Simulation summary

Q: What does DFT (PBEsol) give for a (11-20)-oriented rhombohedral Pb5SSe2Te2 surface [R3m, rhombohedral] (8.8 Å film)?
A: The ionization energy is 4.77 eV.

Q: What does DFT-LDA give for a (11-20)-oriented hexagonal Au2AgSn surface [P-6m2, hexagonal] (8.3 Å film)?
A: The surface energy is 0.69 J/m².